DFT results

Task: estimate the r²SCAN+rVV10//rev-vdW-DF2 result for CH2C(O)O* → CH2* + CO2* on Mo(111) (remark: the same calculation in rev-vdW-DF2 missed its lab check).
Answer: energy barrier for the surface reaction from the adsorbed initial state 1.29 eV

Task: estimate the RPBE//rev-vdW-DF2 result for Ru(0001): cyclo[CCCH2CH2CHCHCH2CH2]* → cyclo[CCCH2CH2CHCHCH2CH]* + H*.
Answer: energy barrier for the surface reaction from the adsorbed initial state 0.49 eV

Q: What does optB88-vdW//rev-vdW-DF2 give for breakdown of Ti(NH)Cl2 already adsorbed on N/Ti-terminated TiN(100) into TiCl2* and NH* (remark: the same calculation in rev-vdW-DF2 missed its lab check; the barrier may be too low, as DFT didn't follow the whole path)?
A: The energy barrier for the surface reaction from the adsorbed initial state is 2.56 eV.

Task: estimate the r²SCAN+rVV10//rev-vdW-DF2 result for the reaction AlCpCl* → Al(Cp)* + Cl* on Al/Co-terminated CoAl(110) (remark: the same calculation in rev-vdW-DF2 missed its lab check; the slab's lower magnetic state isn't used).
Answer: energy barrier for the surface reaction from the adsorbed initial state 0.91 eV

Task: estimate the rev-vdW-DF2 result for the reaction HBr* → Br* + H* on Si/Ti-terminated C54-TiSi2(131) (axes a < b < c) (remark: this method missed its lab check; the saddle is mainly another motion than the bond's breaking).
Answer: energy barrier for the surface reaction from the adsorbed initial state 0.03 eV and E_TS − E(gas-phase reactant) -0.20 eV

Task: estimate the rev-vdW-DF2 result for the reaction CHC* → C2* + H* on Ni(111) (remark: this method missed its lab check).
Answer: energy barrier for the surface reaction from the adsorbed initial state 1.30 eV

Q: What does rev-vdW-DF2 give for Rh(CH2CHCH2)(CH2CHCH)* → Rh(CH2CHCH2)* + CH2CHCH* on Rh(211) (remark: this method missed its lab check; the saddle has no imaginary mode on a rigid slab)?
A: The energy barrier for the surface reaction from the adsorbed initial state is 0.25 eV.

Task: estimate the r²SCAN+rVV10//rev-vdW-DF2 result for the reaction Al(iPr-amd)(C2H5)* → Al(iPr-amd)* + C2H5* on Al-terminated θ-CuAl2(001) (iPr-amd: N,N'-diisopropylacetamidinate) (remark: the same calculation in rev-vdW-DF2 missed its lab check; the saddle has no imaginary mode on a rigid slab).
Answer: energy barrier for the surface reaction from the adsorbed initial state 0.59 eV

Task: estimate the r²SCAN+rVV10//rev-vdW-DF2 result for the reaction MoOBr* → MoBr* + O* on Si-terminated tetragonal MoSi2(112) (remark: the same calculation in rev-vdW-DF2 missed its lab check).
Answer: energy barrier for the surface reaction from the adsorbed initial state 1.17 eV

Q: What does RPBE//rev-vdW-DF2 give for dissociation of H from adsorbed BH2OC(CF3)(CHC(CF3)(O)), leaving BHOC(CF3)(CHC(CF3)(O))* with H* also adsorbed, at Ir(111) (remark: a bond is so stretched that an adsorbate may be little more than its pieces; the saddle has no imaginary mode on a rigid slab; the barrier may be too low, as DFT didn't follow the whole path; the barrier may be far too high, as the path may not begin at the reactant's lowest pose; the reactant is unbound in this method, so this means little)?
A: The energy barrier for the surface reaction from the adsorbed initial state is 0.35 eV.

Task: estimate the r²SCAN+rVV10//rev-vdW-DF2 result for the dissociation of CNH* into NH* and C* on Ni-terminated δ-Ni2Si(100) (lattice parameters b < a < c) (remark: the same calculation in rev-vdW-DF2 missed its lab check).
Answer: energy barrier for the surface reaction from the adsorbed initial state 1.86 eV

Task: estimate the optB88-vdW//rev-vdW-DF2 result for the formation of CHCHCC* and H* from CH2CHCC* on the Mo/N-terminated β-Mo2N(001) slab (remark: the same calculation in rev-vdW-DF2 missed its lab check; the program warned about an electronic state).
Answer: energy barrier for the surface reaction from the adsorbed initial state 0.60 eV

Q: What does r²SCAN+rVV10//rev-vdW-DF2 give for the decomposition of adsorbed SiI to I and Si adatoms over silicon-terminated PtSi(011) (lattice constants ordered b < a < c) (remark: the same calculation in rev-vdW-DF2 missed its lab check)?
A: The energy barrier for the surface reaction from the adsorbed initial state is 0.09 eV.

Q: What does optB88-vdW//rev-vdW-DF2 give for the reaction NH2NH* → NH2N* + H* on N-terminated ε-TaN(10-11) (remark: the same calculation in rev-vdW-DF2 missed its lab check)?
A: The energy barrier for the surface reaction from the adsorbed initial state is 0.89 eV.

Task: estimate the rev-vdW-DF2 result for H elimination from adsorbed cyclo[CH2CH2CH2CHCH] to adsorbed cyclo[CH2CH2CHCHCH] plus adsorbed H on the Al-terminated Al3Ti(110) surface (remark: this method missed its lab check).
Answer: energy barrier for the surface reaction from the adsorbed initial state 1.06 eV and E_TS − E(gas-phase reactant) 0.53 eV